Simulation summary

TiAl5 (Cmmm) by DFT-r2SCAN → density of states N(E) averaged over approximately EF ± 0.2 eV 0.632 states/eV per atom